## Al2AsSb (P-4m2)
WC results
minimum optical phonon frequency ω_min at the Γ point (imaginary modes negative): 73.54 1/cm

## SnZn2SiO6 (R3)
rigid-ion Morse (force field) results
minimum optical phonon frequency ω_min at the Γ point (imaginary modes negative): 139.2 1/cm

## GaInAsSb (P3m1), +4.5% shear deformation between [0001] and [1-100]
DFT (LDA) results
minimum optical phonon frequency ω_min at the Γ point (imaginary modes negative): 38.86 1/cm

## Si5C4Ge (Cm)
PET-OMAD-S (machine-learned potential) results
minimum optical phonon frequency ω_min at the Γ point (imaginary modes negative): 133.8 1/cm

## CoNi2TiAl4 (Pmmm)
SevenNet-l3i5 (machine-learned potential) results
minimum optical phonon frequency ω_min at the Γ point (imaginary modes negative): 23.08 1/cm

## Zn3SSeTe (P3m1)
Stillinger-Weber (force field) results
minimum optical phonon frequency ω_min at the Γ point (imaginary modes negative): 36.69 1/cm

## chalcopyrite magnesium silicon arsenide
PET-OMat-S (machine-learned potential) results
minimum optical phonon frequency ω_min at the Γ point (imaginary modes negative): 76.32 1/cm

## InGaPAs (P-4m2), +1.5% biaxial strain in the (001) plane, other dimensions held
DFT (LDA) results
minimum optical phonon frequency ω_min at the Γ point (imaginary modes negative): 51.10 1/cm

## NbAlCSi (R3m)
SevenNet-l3i5 (machine-learned potential) results
remark: doubtful: it relaxed to a cell whose proportions differ from the given one's by over 8%
minimum optical phonon frequency ω_min at the Γ point (imaginary modes negative): 146.7 1/cm

## AlTa6SiC4 (P-6m2)
PET-OMat-S (machine-learned potential) results
minimum optical phonon frequency ω_min at the Γ point (imaginary modes negative): 52.90 1/cm

## MgCdZnS3 (P3m1)
DFT-PBEsol results
minimum optical phonon frequency ω_min at the Γ point (imaginary modes negative): 42.50 1/cm
direction-averaged optical dielectric constant: 5.412
orientationally averaged refractive index in the long-wavelength limit: 2.326

## NbTaK2O6 (P4/mmm)
PET-MAD-S 1.6 (machine-learned potential) results
minimum optical phonon frequency ω_min at the Γ point (imaginary modes negative): -186.5 1/cm

## TaVC2 (P4/mmm)
DFT-PBE results
minimum optical phonon frequency ω_min at the Γ point (imaginary modes negative): 196.9 1/cm

## Cd4Mg4Te7Se (P3m1)
PET-OMat-S (machine-learned potential) results
minimum optical phonon frequency ω_min at the Γ point (imaginary modes negative): 30.81 1/cm

## NiS (P42/mmc)
DFT-PBE results
minimum optical phonon frequency ω_min at the Γ point (imaginary modes negative): 171.5 1/cm

## AlGaBP3 (P3m1)
PET-MAD-S 1.6 (machine-learned potential) results
minimum optical phonon frequency ω_min at the Γ point (imaginary modes negative): 91.66 1/cm

## Ta3SbN4O4 (Cm)
PET-OMat-S (machine-learned potential) results
minimum optical phonon frequency ω_min at the Γ point (imaginary modes negative): 76.72 1/cm

## Al2NP (P3m1), at 10 GPa
PET-OMat-S (machine-learned potential) results
minimum optical phonon frequency ω_min at the Γ point (imaginary modes negative): 177.7 1/cm

## InGaTe2 (I222), -4.5% biaxial strain in the (001) plane
DFT-r2SCAN results
minimum optical phonon frequency ω_min at the Γ point (imaginary modes negative): -52.30 1/cm

## W2Nb (I4/mmm), (001) biaxial strain, ε_∥ = +1.6%, ε_⊥ = 0
DFT-PBE results
minimum optical phonon frequency ω_min at the Γ point (imaginary modes negative): 144.2 1/cm

## ZnCdMgO3 (P3m1)
DFT-PBEsol results
minimum optical phonon frequency ω_min at the Γ point (imaginary modes negative): 31.46 1/cm

## Cd2Rh (P4/mmm), (001) in-plane biaxial strain of -0.8%
DFT-PBEsol results
minimum optical phonon frequency ω_min at the Γ point (imaginary modes negative): 81.96 1/cm

## MoHfN2 (P-6m2)
DFT-r2SCAN results
minimum optical phonon frequency ω_min at the Γ point (imaginary modes negative): 97.79 1/cm

## InAlN2 (P3m1), using the AlGaN2 cell parameters
DFT-PBEsol results
minimum optical phonon frequency ω_min at the Γ point (imaginary modes negative): 112.9 1/cm
direction-averaged optical dielectric constant: 5.579
orientationally averaged refractive index in the long-wavelength limit: 2.362

## Zr3C2 (P63/mmc)
DFT-PBE results
minimum optical phonon frequency ω_min at the Γ point (imaginary modes negative): -26.28 1/cm

## CoMgO2 (P3m1)
DFT-PBE results
remark: not the ground state
minimum optical phonon frequency ω_min at the Γ point (imaginary modes negative): 122.9 1/cm

## LiKS2 (P3m1)
SevenNet-0+D3(BJ) (machine-learned potential) results
minimum optical phonon frequency ω_min at the Γ point (imaginary modes negative): -92.84 1/cm

## B3SbN2As2 (P3m1)
PET-OMAD-S (machine-learned potential) results
minimum optical phonon frequency ω_min at the Γ point (imaginary modes negative): 47.77 1/cm

## ZnMgSSe (Pmm2), +2% uniaxial deformation along [001], cell otherwise fixed
DFT-PBE results
minimum optical phonon frequency ω_min at the Γ point (imaginary modes negative): 84.14 1/cm
direction-averaged optical dielectric constant: 5.374

## NbBiK2O6 (P4/mmm)
SevenNet-0 (machine-learned potential) results
minimum optical phonon frequency ω_min at the Γ point (imaginary modes negative): -277.6 1/cm

## TiNb2TaC4 (P2/m), +2.4% uniaxial strain along [010]
DFT-r2SCAN results
minimum optical phonon frequency ω_min at the Γ point (imaginary modes negative): 113.4 1/cm

## HfSSe (P3m1), (0001) in-plane biaxial strain of +0.5%
DFT (LDA) results
minimum optical phonon frequency ω_min at the Γ point (imaginary modes negative): 110.2 1/cm